Simulation summary

At the PBEsol level, wurtzite AlN with Ca on 16.7% of the cation sites and Hf on 16.7% of the cation sites ((0001) film at -3% biaxial strain, one quasi-random Al32Ca8Hf8N48 cell) (remark: not checked against measurements) shows a stiffened longitudinal acoustic velocity along c of 7.65 km s⁻¹. According to LDA, wurtzite GaN with Zn on 18.8% of the cation sites and compensating vacancies on 6.25% of the N sites (stress-free, one quasi-random Ga39Zn9N45 cell) (remark: not checked against measurements; the gap is narrow, which makes responses unsure) has a stiffened longitudinal acoustic velocity along c of 7.40 km s⁻¹. At the r2SCAN+rVV10 level, wurtzite AlN doped with In (16.7% of all cation sites), with the dopants restricted to alternating c-planes (stress-free, Al40In8N48 cell) shows a stiffened longitudinal acoustic velocity along c of 9.67 km s⁻¹. At the PBEsol level, Zn-Ti co-doped wurtzite AlN with 8.33% Zn and 8.33% Ti on the cation sites ((0001) film at +2% biaxial strain, one quasi-random Al40Zn4Ti4N48 cell) (remark: not checked against measurements) shows a stiffened longitudinal acoustic velocity along c of 9.20 km s⁻¹.